DFT results

Mn at the Σ5 (001) twist grain boundary in bcc Mo (substituting for Mo 0.4 Å from the boundary plane, one solute atom per 0.99 nm²) was studied in r²SCAN (remark: this method missed its lab check), where its energy change on moving the solute from a substitutional site in bulk Mo to the segregation site equals -0.45 eV.